## amorphous InGaZnO₄ with a low mass density of 4.75 g cm⁻³, O atom (bonded to 1 In and 2 Zn; 3.16 Å from the defect) at interstitial H (charge -1; as H on metal; nearest metals Zn at 1.7 Å, In at 2.2 Å, In at 2.2 Å, Ga at 2.9 Å and In at 3.3 Å)
DFT-r2SCAN results
remark: such values missed their lab check; a learned potential made the glass; usually not the lowest form at this charge; includes a lasting rearrangement of the glass
C_Q(¹⁷O): 5.24 MHz
electric-field-gradient (EFG) asymmetry η: 0.23